Computed values

formula  system  theory  remark  IP (average of both sides) [eV]  electron affinity χ (two-surface average) [eV]  calculated band gap Eg (counting any surface states) [eV]
substrate-free HfO2 film 6 cation layers thick, cut parallel to the (010) plane of the antipolar Pbca crystal  10.0 × 5.2 × 5.0 Å cell setting, bare surfaces, lateral lattice parameters relaxed, areas from the unrelaxed slab  r2SCAN+rVV10  not checked against measurements; the k-mesh can miss a band edge  8.28  4.30  3.98